Computed values

bare W(110) versus amorphous Si3N4 with surface densities of 4.3 nm⁻² NH2 and 4.3 nm⁻² NH, initial uptake of bis(tert-butylimido)bis(dimethylamido)molybdenum after the inhibitor 3-hexyne (100 Pa; a layer with a one-molecule gap in each cell wherever it stays), precursor pressure at the surface 10 Pa by transition-state theory on rev-vdW-DF2//r2SCAN+rVV10 (no better than guessing on published processes) (remark: this method missed its lab check on sticking probabilities; first steps on ideal surfaces, not a film's selectivity; one patch of a glass that a learned potential made; the limits are for a further step that takes 1 s or no time; the slab has a lower form; this approach missed its lab check on selectivity; uptake on W(110) is rough) -> lower limit of log_10[R_uptake(W(110))/R_uptake(Si3N4)] at 150 °C -54.9, lower limit of log_10[R_uptake(W(110))/R_uptake(Si3N4)] at 250 °C -44.7, lower limit of log_10[R_uptake(W(110))/R_uptake(Si3N4)] at 350 °C -37.8, maximum log10 ratio of uptake rates, W(110) over Si3N4, at 150 °C (upper bound) -41.3, maximum log10 ratio of uptake rates, W(110) over Si3N4, at 250 °C (upper bound) -33.7, maximum log10 ratio of uptake rates, W(110) over Si3N4, at 350 °C (upper bound) -28.5